Simulation summary

Crystal; Symmetry; System; Theory; Result
Ti4ZrSe10; P-3m1; +0.75% shear strain between [1-100] and [11-20]; rev-vdW-DF2; "N(E) within ~0.4 eV of E_F 0.380 states/eV per atom; strain energy 0.172 meV atom⁻¹; shear stress component 0.341 GPa"
hexagonal La2O3; -; under +3.6% shear between [11-20] and [1-100]; WC; "strain energy 3.069 meV atom⁻¹; shear stress component 1.667 GPa"